First-principles data

ZnAgCa (Ima2, #46) by r²SCAN → Ca-3d N(EF) per eV per Ca atom 0.57, Ag-4d N(EF) per eV per Ag atom 0.030, Zn-3d N(EF) per eV per Zn atom 0.006